According to PBEsol, ordered Si0.5Ge0.5 [P3m1] (under biaxial strain of +1% in the (0001) plane) has a lattice strain Δd/d_0 of the (0001) planes of -0.361 %.